Simulation summary

Crystal, System, Functional, Remark, Result
"NH2 adlayer/C49-TiSi2(021) (Si-terminated, a < c < b)", 1.36 nm² cell, rev-vdW-DF2, not checked against measurements; the surface itself rearranges, "mean formation energy per adsorbate (11.1 per nm², against NH3(g) and H2(g)) -0.65 eV; mean formation energy per adsorbate (11.8 per nm², against NH3(g) and H2(g)) -0.58 eV; mean formation energy per adsorbate (12.5 per nm², against NH3(g) and H2(g)) -0.51 eV; mean formation energy per adsorbate (14.7 per nm², against NH3(g) and H2(g)) -0.33 eV"
adlayer of Cp on Si-terminated tetragonal MoSi2(112), 1.24 nm² cell, RPBE//rev-vdW-DF2, not checked against measurements, "mean formation energy per adsorbate (0.8 per nm², against CH4(g) and H2(g)) 6.44 eV; mean formation energy per adsorbate (1.6 per nm², against CH4(g) and H2(g)) 6.48 eV; mean formation energy per adsorbate (2.4 per nm², against CH4(g) and H2(g)) 6.52 eV; mean formation energy per adsorbate (3.2 per nm², against CH4(g) and H2(g)) 6.50 eV; mean formation energy per adsorbate (4.0 per nm², against CH4(g) and H2(g)) 6.70 eV; mean formation energy per adsorbate (4.8 per nm², against CH4(g) and H2(g)) 6.99 eV"
Me-amd/Ru(10-11) adlayer system, "1.59 nm² cell, Me-amd: N,N'-dimethylacetamidinate", optB88-vdW//rev-vdW-DF2, not checked against measurements, "mean formation energy per adsorbate (0.6 per nm², against CH4(g), NH3(g) and H2(g)) 1.95 eV; mean formation energy per adsorbate (1.3 per nm², against CH4(g), NH3(g) and H2(g)) 2.05 eV; mean formation energy per adsorbate (1.9 per nm², against CH4(g), NH3(g) and H2(g)) 2.12 eV; mean formation energy per adsorbate (2.5 per nm², against CH4(g), NH3(g) and H2(g)) 2.17 eV; mean formation energy per adsorbate (3.2 per nm², against CH4(g), NH3(g) and H2(g)) 2.46 eV; mean formation energy per adsorbate (3.8 per nm², against CH4(g), NH3(g) and H2(g)) 2.77 eV"